- an O vacancy with added F near the interface of amorphous SiO2 on amorphous InGaZnO4 (model 2), 0.5 Å into the amorphous InGaZnO4 from interface 2: HSE06 (remark: one site in one model; shallow levels aren't counted) equilibrium charge state over the entire bandgap of amorphous InGaZnO4 1 e